First-principles data

Q: What does HISS give for a-In-Zn-O (In:Zn = 1:1) containing an O_i defect (site forming a peroxide O–O dimer in charge state 0, first O bound to In (2.16, 2.16 Å), second to Zn (2.01 Å) and In (2.23 Å), Fermi energy at the conduction band edge, with respect to ½O2) (remark: a learned potential made the glass; not checked against measurements, and a related check on crystals missed; a single hole may be bound too weakly; one site in one model)?
A: The formation energy in charge state -1 is 0.58 eV.

Task: estimate the LAK on r²SCAN geometries result for an O atom (bonded to 2 In and 2 Zn; 3.13 Å from the defect) at interstitial H (charge +1; as a hydroxyl; nearest metals Zn at 2.5 Å, Zn at 2.5 Å, Zn at 2.5 Å, Zn at 2.6 Å and Zn at 2.7 Å) in amorphous In-Zn oxide (In:Zn = 1:3) (remark: such values missed their lab check; a learned potential made the glass).
Answer: ¹⁷O C_Q -1.78 MHz

Task: estimate the PBE0-D3(BJ)//ωB97X-D3(BJ) result for the gas-phase dissociation PhCF3 → C7H5F2 (SMILES F[C](F)c1ccccc1) + F (parent molecule: trifluoromethylbenzene) (remark: not checked against measurements).
Answer: bond dissociation energy at 0 K 4.85 eV

Q: What does a mean-field microkinetic model on optB88-vdW//rev-vdW-DF2 (worse than guessing on published processes) give for Mo-on-Mo(321) thermal ALD with (C5H5)Mo(CO)2NO dosed before HCOOH in each cycle (doses: 10 Pa for 2 s then 100 Pa for 10 s, with 5 s purges) (remark: this model missed its lab check; every site acts as a step edge in the model; the model has no sink for the precursor's carbon, so any that stays limits growth; saturation is unsure, as dense layers rebuild the surface; self-limited growth)?
A: The net growth per cycle of molybdenum at a deposition temperature of 400 °C is 5.1 atoms/nm².

Q: What does rev-vdW-DF2//r²SCAN+rVV10 give for the reaction Ru(chd)(CO)3 → C9H7O3Ru* + H* (by C-H scission, with the H going to the surface's N; Ru(chd)(CO)3 = tricarbonyl(1,3-cyclohexadiene)ruthenium) on bare TiN(100) (1.16 nm² cell) (remark: not checked against measurements)?
A: The energy of the adsorbed products relative to the separated reactants is -0.01 eV.

Q: What does r2SCAN meta-GGA give for C incorporated on the O sublattice (C_O) in α-aluminium oxide (net charge +2 e)?
A: The Bader charge of one O atom 1.9 Å from the defect center is -1.40 e, the Bader charge of one Al atom 1.9 Å from the defect center is 2.48 e, the 2-atom average of the Al net atomic charge (Bader) at 2.0 Å from the defect center is 2.49 e, the Bader charge of one O atom 2.0 Å from the defect center is -1.40 e, the 2-atom average of the O net atomic charge (Bader) at 2.6 Å from the defect center is -1.67 e and the Bader charge of one Al atom 2.6 Å from the defect center is 2.49 e.

Q: What does PBE0-D3(BJ)/SMD//B3LYP-D4 give for NH3-assisted hydrolysis of the Si–C bond in Si(OSiH3)3-CH3 (a low-k organosilicate cluster model) in aqueous solution (3 additional explicit water molecules, 1 M etchant, associative mechanism) (remark: this method missed its lab check)?
A: The overall free-energy barrier ΔG‡ (25 °C, largest climb from the reactants or any earlier minimum) is 166.7 kJ/mol and the log10 of the Eyring rate constant per bond (s⁻¹) at 25 °C and 1 M etchant is -16.4.

Task: estimate the r2SCAN meta-GGA result for a missing Si atom near the interface of SiO2 on the polar faces of 4H-SiC (distance 5.8 Å into the 4H-SiC layer from interface 1, 4H-SiC Si-face (0001) / SiO2, site with 4 bonds to C) (remark: one site in one model; a metastable level in HSE06; the defect moves or rebonds away from this site; the same calculation in HSE06 missed its lab check).
Answer: (0/-1) charge transition level above the VBM of 4H-SiC 1.77 eV